{"formula": "a-SiO2 surface at a coverage of 4.1 OH/nm²", "case": "band of the O-H stretch of OH bonded to Si (2 modes per cell) at the reacting site before the step O-H* + SiMe3(NEt2) → O-SiMe2(NEt2)* + CH4, 1.5 nm² cell", "xc": "DFT-PBEsol", "remark": "one small patch, and a learned potential made the glass", "mean length of the stretching bonds [Å]": 0.970}